{"compound": "Ir3Ga2Al", "space_group": "P4/mmm", "system": "Ga-site Si, on 1 of 8 sublattice sites", "method": "PET-MAD-S 1.6 (machine-learned potential)", "substitution energy [eV]": 0.08}
{"compound": "PdAg2", "space_group": "Pnma", "system": "(001) surface, film 9.1 angstroms in thickness", "method": "hybrid DFT (HSE06)", "remark": "doubtful: it includes the strain energy of another functional's geometry", "surface energy [J/m²]": 0.97}
{"compound": "AlSnS2", "space_group": "I4/mcm", "system": "(100) surface, film 15.6 angstroms in thickness", "method": "DFT (r2SCAN)", "density of states within about 0.2 eV of the Fermi level [states/eV per atom]": 0.145}
{"compound": "ordered HfS0.5Se1.5", "system": "two-dimensional structure", "method": "hybrid DFT (HSE06)", "ionization potential [eV]": 6.32}
{"compound": "InGa4As2Sb3", "space_group": "F222", "system": "Zn substituting for Ga (site 2 of 2), 1 in 12", "method": "DFT (PBEsol)", "substitution energy [eV]": 0.43}
{"compound": "Sn2Si3C2Ge3", "space_group": "C2", "system": "neutral antisite Ge on the C sublattice, 30-atom host supercell, chemical potentials taken from the elemental phases", "method": "DFT (r2SCAN)", "defect formation energy [eV]": -0.24}
{"compound": "LaPd3In2", "space_group": "P63/mmc", "method": "vdW-DF-C09", "density of states within about 0.4 eV of the Fermi level [states/eV per atom]": 0.547}
{"compound": "MgZr2Rh", "space_group": "P4mm", "system": "(110) surface, film 4.6 angstroms in thickness", "method": "WC", "work function [eV]": 3.29}
{"compound": "Mg3AgCu2", "space_group": "P4/mmm", "system": "neutral Cu-site vacancy, 24-atom supercell", "method": "DFT (r2SCAN)", "density of states within about 0.4 eV of the Fermi level [states/eV per atom]": 0.309}
{"compound": "Cs3MoO3F3", "space_group": "R3", "system": "O-site P, on 1 of 9 sublattice sites", "method": "hybrid DFT (HSE06)", "computed widest gap near the Fermi level [eV]": 1.610, "computed gap between filled and empty levels [eV]": 1.610, "net spin moment of the cell [μB]": 1, "largest spin moment on one atom [μB]": 0.507}
{"compound": "Ba4Ru4AsP3", "space_group": "I4mm", "method": "hybrid DFT (HSE06)", "energy of formation [eV per atom]": -0.97}
{"compound": "CsLiHgSe2", "space_group": "Cmme", "system": "Hg-site Cu, on 1 of 6 sublattice sites", "method": "DFT (PBEsol)", "net spin moment of the cell [μB]": 0.999, "largest spin moment on one atom [μB]": 0.154}
{"compound": "CuIn", "space_group": "I4/m", "system": "neutral In self-interstitial, 24-atom supercell", "method": "DFT (LDA)", "density of states within about 0.4 eV of the Fermi level [states/eV per atom]": 0.361}
{"compound": "ZrAuCu3Ni", "space_group": "R3m", "method": "SevenNet-0 (machine-learned potential)", "energy of formation [eV per atom]": -0.31}
{"compound": "Sc2C", "space_group": "P-3m1", "system": "(10-10) surface, film 14.2 angstroms in thickness", "method": "DFT (r2SCAN)", "mean distance to the nearest neighbour [Å]": 2.237, "distance between the film's outermost nuclei [Å]": 12.93, "shortest distance between two atoms [Å]": 2.154}
{"compound": "MgCu2O3", "space_group": "Pmmn", "system": "Na substituting for Cu, 12.5% Na", "method": "DFT (r2SCAN)", "lattice constant a [Å]": 4.032, "lattice constant b [Å]": 9.377, "lattice constant c [Å]": 3.174, "mean distance from the doped site to its 4 nearest neighbours [Å]": 2.190, "change in volume per atom [%]": 0.361}
{"compound": "Na2CN2", "space_group": "C2/m", "system": "(100) surface, 11.8 Å film", "method": "SOGGA", "computed smallest direct gap [eV]": 2.567}
{"compound": "PdCu4", "space_group": "C2/m", "system": "neutral B at an interstitial site, 30-atom supercell", "method": "HSEsol", "density of states within about 0.4 eV of the Fermi level [states/eV per atom]": 0.243}
{"compound": "BaSrNiF6", "space_group": "P3m1", "method": "PET-OMat-S (machine-learned potential)", "remark": "doubtful: the cell and its end members may not have kept one structure", "energy of mixing from Ba2NiF6 and Sr2NiF6 in the P-3m1 structure [meV/atom]": 14.01}
{"compound": "Sc3Cu2Al7", "space_group": "C2/m", "system": "neutral Al-site vacancy (6-fold site), 36-atom host supercell, chemical potentials taken from the elemental phases", "method": "MACE-MPA-0 (machine-learned potential)", "defect formation energy [eV]": 1.56}
{"compound": "Lu2GeSiO7", "space_group": "Cm", "system": "Si-site Sn, on 1 of 4 sublattice sites", "method": "hybrid DFT (HSE06)", "lattice constant a [Å]": 6.806, "lattice constant b [Å]": 9.022, "lattice constant c [Å]": 4.935, "mean distance from the doped site to its 4 nearest neighbours [Å]": 1.925, "change in volume per atom [%]": 2.497}
{"compound": "Cs4AgI3", "space_group": "Cmmm", "system": "Te substituting for I (site 2 of 2), 1 in 12", "method": "WC", "remark": "doubtful: it includes the strain energy of another functional's geometry", "substitution energy [eV]": 2.98}
{"compound": "Cd2In3AlO8", "space_group": "R-3m", "system": "In-site Pb, on 1 of 6 sublattice sites", "method": "r2SCAN+rVV10", "computed widest gap near the Fermi level [eV]": 1.119, "computed gap between filled and empty levels [eV]": 0.000}
{"compound": "Sc3Ti5N8", "space_group": "R-3m", "system": "neutral antisite Ti on the Sc sublattice, 32-atom supercell", "method": "DFT (r2SCAN)", "density of states within about 0.4 eV of the Fermi level [states/eV per atom]": 0.372}
{"compound": "SnGe2Si9", "space_group": "Cm", "system": "Mg substituting for Sn, 1 in 4", "method": "DFT (PBEsol)", "remark": "doubtful: it relaxed to a cell whose proportions differ from the given one's by over 8%", "computed gap between filled and empty levels [eV]": 0.000}
{"compound": "CaAu8Al4", "space_group": "C2/m", "method": "r2SCAN+SOC", "density of states within about 0.4 eV of the Fermi level [states/eV per atom]": 0.294}
{"compound": "HfTa2MoC4", "space_group": "C2/m", "system": "(010) surface, film 4.7 angstroms in thickness", "method": "r2SCAN+SOC", "work function [eV]": 4.05}
{"compound": "K3YB2O6", "space_group": "Pnnm", "system": "B-site Al, with 25% aluminum", "method": "WC", "computed widest gap near the Fermi level [eV]": 2.625, "computed gap between filled and empty levels [eV]": 2.625}
{"compound": "Ti2IrRh9", "space_group": "P4/mmm", "system": "neutral Rh vacancy (site 4 of 4), 48-atom cell", "method": "HISS", "density of states within about 0.4 eV of the Fermi level [states/eV per atom]": 0.518}
{"compound": "NiAgIn2", "space_group": "Imm2", "system": "(010) surface, film 8.6 angstroms in thickness", "method": "hybrid DFT (HSE06)", "remark": "doubtful: the cells may differ in a second way, such as a distortion that only some of them made, so their differences needn't come from the stated change", "density of states within about 0.2 eV of the Fermi level [states/eV per atom]": 0.388}
{"compound": "RuO2", "space_group": "P42/mnm", "system": "Ca substituting for Ru, 1 in 8", "method": "DFT (PBEsol)", "substitution energy [eV]": -3.25}
{"compound": "ZrSnS4", "system": "sheet", "method": "hybrid DFT (HSE06)", "ionization potential [eV]": 7.27}